DFT results

[r2SCAN ΔSCF on r2SCAN+rVV10 geometries] bare NiSi(010), in the setting Pnma, whose b is the shortest axis, surface Ni atom (bonded to H and 5 Si, and to Si of the adsorbate; 0.2 Å above the adsorbate-free surface's top heavy atom) beside intact adsorbed SiH3(NiPr2), coverage 0.89 per nm² (remark: its lab check passed, but had no case like this; the thin slab distorts; the surface is metastable, as it has a lower form; its calibration, in a metal, may not carry over): core-level Ni 2p3/2 binding energy (from the Fermi level, calibrated to one measured line) = 853.25 eV
[r2SCAN ΔSCF on r2SCAN+rVV10 geometries] bare (110) face of NiAl, surface Ni atom (bonded to 6 Al and 4 Ni, and to C of the adsorbate; 0.1 Å below the adsorbate-free surface's top heavy atom; one of 2 alike) beside reacted ZnMe2 (split into CH3Zn (on Al and Ni) and CH3 (on Al and Ni)), adsorption density 1.08 nm⁻² (remark: its lab check passed, but had no case like this; other products may be lower): core-level Ni 2p3/2 binding energy (from the Fermi level, calibrated to one measured line) = 852.59 eV, core-level Ni 2p3/2 binding-energy shift (relative to the substrate's own line) = -0.29 eV, initial-state part of the Ni 2p3/2 shift (relative to the substrate's own line) = -0.21 eV, final-state (screening) part of the Ni 2p3/2 shift (relative to the substrate's own line) = -0.08 eV